Simulation summary

formula; system; method; remark; removal energy at the easiest site found, with any ligands taken from the surface [eV]
Cl-covered Al(110) at a coverage of 13.3 Cl atoms/nm², starting from the clean surface; removal of one surface atom as AlCl(g), surface area of 0.90 nm² per cell; RPBE//r²SCAN+rVV10; "not checked against measurements; a rebuilt layer, which a real surface needn't reach; an upper bound"; 2.11
initially bare Ag(111), after adsorbing 20.8 Cl per nm²; removal of one surface atom as AgCl(g), 0.86 nm² cell; rev-vdW-DF2//r²SCAN+rVV10; "not checked against measurements; a rebuilt layer, which a real surface needn't reach; an upper bound"; 1.98